{"compound": "SrMg3GeN4", "space_group": "I41/a", "method": "DFT (r2SCAN)", "average volume of strontium atoms by Bader partitioning [Å³]": 17.0, "average volume of magnesium atoms by Bader partitioning [Å³]": 5.3, "average volume of germanium atoms by Bader partitioning [Å³]": 9.4, "average volume of nitrogen atoms by Bader partitioning [Å³]": 18.8}
{"compound": "CdAu5Li2", "space_group": "I4/mmm", "method": "DFT (r2SCAN)", "electric field gradient (EFG) V_zz at lithium nuclei [×10²¹ V/m²]": 0.06, "EFG asymmetry (Li)": 0.28, "absolute value of the nuclear quadrupole coupling constant of lithium [MHz]": 0.060, "highest pure quadrupole resonance frequency of lithium [MHz]": 0.030, "electric field gradient (EFG) V_zz at cadmium nuclei [×10²¹ V/m²]": -4.85, "EFG asymmetry (Cd)": 0.00}